wolframite nickel(II) tungstate | PBEsol+DMFT at 600 K, paramagnetic | largest instantaneous local moment along one axis by DMFT 1.89 μB | paramagnet's largest lasting local moment along one axis by DMFT 1.8 μB | gap of the paramagnet by DMFT 3.2 eV [measured: band gap 2.97 eV (wolframite)]
Li2FeO3 in P-1 | PBEsol+DMFT at 600 K, paramagnetic | largest instantaneous local moment along one axis by DMFT 3.92 μB | paramagnet's largest lasting local moment along one axis by DMFT 3.8 μB | gap of the paramagnet by DMFT 0.7 eV
Pb2Mn3(HPO4)2(PO4)2 in #14 | PBEsol+DMFT at 600 K, paramagnetic | largest instantaneous local moment along one axis by DMFT 4.88 μB | paramagnet's largest lasting local moment along one axis by DMFT 4.9 μB | gap of the paramagnet by DMFT 4.5 eV